DFT results

wurtzite GaN doped with 33.3% Y on the cation sites, (0001) film, -3% biaxial strain, Ga32Y16N48 SQS cell, homogeneous polarization switching via the h-BN-like structure by DFT-r2SCAN => spontaneous polarization (half the charge switched along c) 121.5 μC/cm²
RuCp2 adsorbed on bare Rh(111), coverage 1.01 per nm², intact by r2SCAN+rVV10 (remark: partly dissociated, with a bond stretched by over 18%; at best metastable, as a reacted form is lower in r2SCAN+rVV10) => shortest bond from adsorbate Ru to surface Rh 2.46 Å, shortest bond from adsorbate C to surface Rh 2.11 Å, shortest bond from adsorbate H to surface Rh 1.92 Å, largest change in Ru-C bond length on adsorption 1.639 Å, largest change in C-C bond length on adsorption 0.060 Å, largest change in C-H bond length on adsorption 0.055 Å
isolated system of one neutral barium atom and one neutral bismuth atom, spin-polarized (unrestricted), lowest state found by scalar-relativistic r2SCAN => expectation value of S² (0.4 Å apart) 0.75, expectation value of S² (0.45 Å apart) 0.75, expectation value of S² (0.5 Å apart) 0.75, expectation value of S² (0.6 Å apart) 0.75, expectation value of S² (0.7 Å apart) 1.77, expectation value of S² (0.8 Å apart) 0.83
melt-quenched amorphous InGaZnO4 (quench rate 270 K/ps), Ga atom (bonded to 4 O; 3.97 Å from the defect) at an O vacancy (charge +2; the missing O was bonded to 1 In, 1 Ga and 1 Zn; nearest metals Ga at 1.7 Å, Zn at 2.4 Å, In at 2.9 Å, Zn at 3.1 Å and In at 3.6 Å) by DFT-r2SCAN (remark: such values missed their lab check; a learned potential made the glass; the structure isn't a minimum in HSE06) => quadrupole coupling C_Q of ⁷¹Ga 17.0 MHz, field-gradient asymmetry η 0.54
Si(100)-2×1 with the dangling bond of every dimer atom saturated by one H, etch step (*Si)2(*SiH)Si(OH) + H2O(g) + NH3(g) → (*Si)(*SiH)Si(OH)2 + *SiH + NH3(g) (H2O breaking the Si-Si back bond, with NH3 as the proton's relay), in-plane cell area of 1.18 nm² by HSE06-D3(BJ)//r2SCAN+rVV10 (remark: not checked against measurements) => co-adsorption energy of both molecules before reaction (negative if bound) -1.03 eV, reaction energy (from the separated reactants to the separated products) -0.25 eV, reaction energy (from the separated reactants to the adsorbed products, before desorption) -0.80 eV, desorption energy of the gaseous product 0.55 eV
β-Si3N4 (space group P63/m), interstitial O, charge -1, spin 1/2, about Cs symmetry, nucleus: N with 3 Si at 1.70 to 1.77 Å, 2.52 Å from the atom with the most spin, mean of 2 alike by r2SCAN on HSE06 geometries (remark: this charge is never the stable one) => quadrupole coupling eQVzz/h of ¹⁴N -2.54 MHz, net spin on the atom (in its Voronoi cell) -0.002 electrons
amorphous In-Ga-Zn-O (In:Ga:Zn = 3:1:2), O atom (bonded to 2 In and 2 Zn; 3.07 Å from the defect) at an O vacancy (charge 0; the missing O was bonded to 2 In, 1 Ga and 1 Zn; nearest metals Ga at 1.5 Å, In at 1.9 Å, Zn at 2.0 Å, In at 2.6 Å and Ga at 3.0 Å) by HSE06 on r2SCAN geometries (remark: such values missed their lab check; a learned potential made the glass) => quadrupole coupling C_Q of ¹⁷O 2.25 MHz
thermal ALD of Al3Sc on Al/Sc-terminated Al3Sc(111) from Sc(N(CH3)2)3, then Al(CH3)2Cl, then H2, doses: 10 Pa for 2 s then 100 Pa for 10 s then 100 Pa for 10 s, with 5 s purges by a mean-field microkinetic model on optB88-vdW//rev-vdW-DF2 (worse than guessing on published processes) (remark: this model missed its lab check; growth from the precursor alone may be false; the model has no sink for the precursor's carbon, so any that stays limits growth; saturation is unsure, as dense layers rebuild the surface; the cycles deposit an excess of the co-reactant's metal, with solid AlN favoured; the co-reactant alone keeps depositing its own metal) => net Al growth per cycle (400 °C) 28 atoms/nm², net Sc growth per cycle (400 °C) 0.00 atoms/nm²
zinc-blende Si0.5Ge0.5, B interstitial defect, an ordered alloy, charge 0, spin 1/2, about Cs symmetry, nucleus: Si with 1 B at 1.95 Å and 3 Ge at 2.38 to 2.45 Å, 3.31 Å from the atom with the most spin by DD-PBE0 on HSE06 geometries (remark: this charge is never the stable one) => net spin on the atom (in its Voronoi cell) 0.021 electrons
aqueous reaction of H2SO4 with SiF3–N(SiH3)2 (a molecular model of silicon nitride) to cleave the Si–N linkage, 1 M pre-complexed etchant, +3 explicit H2O, associative route by LC-ωPBE-D3(BJ)/SMD//B3LYP-D4 (remark: this method missed its lab check; the change with temperature is unreliable; ωB97M-V's Si-N barriers are far below those from measured etch rates) => log10 of the Eyring rate per bond in s⁻¹ (80 °C, 1 mol/L of preassociated etchant) 3.7, log10 of the Eyring rate per bond in s⁻¹ (160 °C, 1 mol/L of preassociated etchant) 3.8
Cl* on Si/Ti-terminated Ti5Si3(0001) by detailed balance with unit sticking on r2SCAN+rVV10//rev-vdW-DF2 (remark: the same calculation in rev-vdW-DF2 missed its lab check on binding energies; run without spin, with rev-vdW-DF2's change with spin added; the program warned about an electronic state) => log10 of the desorption rate constant in s⁻¹ (200 °C) -40.5, log10 of the desorption rate constant in s⁻¹ (300 °C) -30.9, log10 of the desorption rate constant in s⁻¹ (400 °C) -24.1
amorphous GaZnO_x (Ga/Zn = 1/1), Ga atom (neighbours O at 1.79, 1.83 and 1.86 Å; nearest metal Zn at 2.78 Å; 1.91 Å from the defect) with the most spin in its sphere at an O vacancy (charge +1; the missing O was bonded to 1 Ga and 2 Zn; nearest metals Zn at 1.7 Å, Ga at 1.9 Å, Zn at 2.1 Å, Ga at 3.1 Å and Ga at 3.4 Å) by HSE06 on r2SCAN geometries (remark: a learned potential made the glass; this form is never the stable one in HSE06) => net s spin on the atom (in its PAW sphere) 0.060 electrons, net p spin on the atom (in its PAW sphere) 0.099 electrons, net d spin on the atom (in its PAW sphere) 0.015 electrons
splitting of chemisorbed CH3NH2 into adsorbed CH2NH2 and a hydrogen adatom on Si-terminated NbSi2(10-12) by rev-vdW-DF2 (remark: this method missed its lab check) => energy of the transition state relative to the gas-phase reactant 0.26 eV
hydrogen-passivated silicon (001) 2×1 surface with one buried P atom just under the reaction site, reaction Si3H8(g) + H* → SiH3* + Si2H6(g) (exchange with a surface group; the molecule's Si atom gives one of its own H atoms to the leaving group, and takes the surface's) at a surface Si atom, surface supercell of 2.36 nm² by r2SCAN+rVV10 (remark: not checked against measurements; its electronic state is in doubt; other bonds change too) => activation barrier (from the adsorbed state) 1.70 eV, transition-state energy (relative to the separated reactants) 1.27 eV, reverse barrier (from the adsorbed products) 1.78 eV, overall barrier (largest rise from any state to a later one, desorption included) 1.70 eV
amorphous Ga2O3, O atom (bonded to 3 Ga at 1.85 to 2.08 Å), defect-free, quenched sample 1 by r2SCAN with semicore states (remark: such values missed their lab check; a learned potential made the glass) => quadrupole coupling C_Q of ¹⁷O 4.36 MHz
4H-SiC, Ti interstitial defect, net magnetization 0 μB (q = +4), 1 μB (q = +3) by HISS + one-dimensional multiphonon theory with HSE06 coupling (remark: an unsure charge correction; the carrier changes its orbital on the way; the repulsion is overstated; depends on where the coupling is taken; such values missed their lab check badly, and real capture can be far faster) => direct multiphonon capture cross-section at 300 K (hole capture at charge +3) 1.1e-22 cm²
gaseous TiCl(NH2)3⁻, doublet, anion of: triamidochlorotitanium by ωB97X-D3(BJ) => zero-point energy 2.005 eV
gas-phase reaction Te(OMe)2 → Te(OMe) + OMe by PBE0-D3(BJ) (remark: not checked against measurements) => bond dissociation enthalpy at 298 K 217.6 kJ/mol, reaction entropy at 298 K and 1 bar 167 J/(mol K)
bond scission of adsorbed CH3C(O)CHCCHC that gives CH2C(O)CHCCHC* and H* on iridium (111) by harmonic transition-state theory on RPBE//rev-vdW-DF2 => log10 of the forward rate constant in s⁻¹ (200 °C) 1.5, log10 of the forward rate constant in s⁻¹ (300 °C) 3.4, log10 of the forward rate constant in s⁻¹ (400 °C) 4.7, log10 of the backward rate constant in s⁻¹ (300 °C, per site at unit coverages) 5.1
loss of one H atom from adsorbed SiH3Br to the surface, forming SiH2Br* and H*, on Si-terminated WSi2(112) in the tetragonal phase by rev-vdW-DF2 (remark: this method missed its lab check) => activation barrier from the adsorbed reactant 0.44 eV, energy of the transition state relative to the gas-phase reactant 0.04 eV
the reaction CHCCHC(C)CHC* → CCHC(C)CHC* + CH* on Ru(10-11) by rev-vdW-DF2 (remark: not checked against measurements) => reaction energy (each species adsorbed separately) -1.00 eV
amorphous In2O3, O atom (bonded to 4 In; 3.89 Å from the defect) at interstitial H (charge +1; as a hydroxyl; nearest metals In at 2.6 Å, In at 2.8 Å, In at 2.9 Å, In at 3.2 Å and In at 3.3 Å) by DFT-r2SCAN (remark: such values missed their lab check; a learned potential made the glass) => quadrupole coupling C_Q of ¹⁷O -2.07 MHz, field-gradient asymmetry η 0.18
a free-standing (110) film of 6 cation layers cut from α-PbO2-type (Pbcn) SnO2, indexed on a 4.7 × 5.7 × 5.2 Å cell, bare by r2SCAN+rVV10 (remark: not checked against measurements) => mean bond length of O bound to 2 cations (at the surface) 2.00 Å, mean Bader charge of O bound to 2 cations (at the surface) -1.19 e, mean bond length of O bound to 3 cations (at the surface) 2.06 Å, mean Bader charge of O bound to 3 cations (at the surface) -1.27 e
cleavage of the InI–Br bond in gas-phase InBrI by PBE0-D3(BJ)//ωB97X-D3(BJ) (remark: not checked against measurements) => bond dissociation energy at 0 K 1.64 eV